[HSE06] skippenite (Bi₂TeSe₂) (R-3m), point defect Se_Te: transition level above valence band (+2/0) = 0.18 eV, transition level below conduction band (+2/0) = 1.02 eV